Compound  System  Theory  Remark  ⁶⁹Ga A-tensor eigenvalue of least magnitude [MHz]  ⁶⁹Ga A-tensor eigenvalue of intermediate magnitude [MHz]  Gallium-69 hyperfine parameter along the principal axis of strongest coupling [MHz]
gallium nitride  (Sn_{Ga}–V_{Ga}) defect complex, charge -1, spin 1/2, about C1 symmetry, nucleus: Ga with 4 N at 1.95 Å, 3.48 Å from the atom with the most spin  HSE06  the isotropic part lacks core polarization  -6.37  -7.58  -7.95